Calculated properties

Calculations on P-62m Pd2Si(10-10) on F-43m GaAs(110) with r²SCAN+rVV10 yield a shortest interatomic distance across the interface of 2.46 angstrom and an interface dipole potential step ΔV of 0.05 eV.
With r²SCAN+rVV10, we obtain for P63/mmc CuS(0001) on Fm-3m Rb2Se(111) a shortest interatomic distance across the interface of 3.26 angstrom and an interface dipole potential step ΔV of 2.59 eV.
Calculations on a NbO(110)/SiO2(100) (P41212) stack with r²SCAN+rVV10 yield a shortest interatomic distance across the interface of 1.62 angstrom.
Calculations on a trigonal SiO2(10-10)/Sr2NBr(10-14) stack with r²SCAN+rVV10 yield a shortest interatomic distance across the interface of 1.67 angstrom.
Calculations on a W2C(010)/Be2C(111) stack with r²SCAN+rVV10 yield a shortest interatomic distance across the interface of 1.82 angstrom and an interface dipole potential step ΔV of 1.30 eV.
With r²SCAN+rVV10, we obtain for P63/mmc CuS(0001) on P-3m1 Ge2Sb2Te5(0001) a shortest interatomic distance across the interface of 2.81 angstrom and an interface dipole potential step ΔV of 0.73 eV.
Calculations on a Mo2C(010)/AlP(110) stack with r²SCAN+rVV10 yield a shortest interatomic distance across the interface of 1.94 angstrom and an interface dipole potential step ΔV of -0.63 eV.
With r²SCAN+rVV10, we obtain for a CuS(0001)/Y3TaO7(110) stack a shortest interatomic distance across the interface of 2.01 angstrom and an interface dipole potential step ΔV of 1.39 eV.
With r²SCAN+rVV10, we obtain for a CuS(0001)/Mg4Nb2O9(0001) stack a shortest interatomic distance across the interface of 2.07 angstrom and an interface dipole potential step ΔV of 0.89 eV.
With r²SCAN+rVV10, we obtain for an A15 W(111)/Sb2TeSe2(0001) stack a shortest interatomic distance across the interface of 2.76 angstrom and an interface dipole potential step ΔV of -0.21 eV.